Simulation summary

With r²SCAN+rVV10//rev-vdW-DF2, we obtain for cleavage of fluorine from surface-bound SiHF3, with SiHF2 and F both staying adsorbed, on C54-TiSi2(111) terminated by silicon (remark: the same calculation in rev-vdW-DF2 missed its lab check; a pose with a barely broken bond is lower; a lower path, on which other bonds change too, may exist) a reaction barrier measured from the adsorbed reactant of 1.23 eV.